With HSE06+D3(BJ), we obtain for the V_O + 2H defect close to the a-Al2O3/1L-WSe2 interface (d_int = 1.7 Å (in a-Al2O3, from interface #1)) (remark: one site in one model; not checked against measurements) a passivation reaction energy (negative if exothermic) exchanging atoms with H2 molecules at a Fermi level at mid-gap of monolayer WSe2 of -0.48 eV.
Calculations on a Ga dangling bond (backed by three N) with added H near the interface of SiO2 on GaN(1-100) (0.7 Å into the GaN from interface 2) with DFT-HSE06 (remark: one site in one model; a lower structure may be missing; not checked against measurements) yield a ΔE_rxn for passivation at EF = (EC + EV)/2 of GaN (molecular H2 reservoir, negative = exothermic) of 0.29 eV.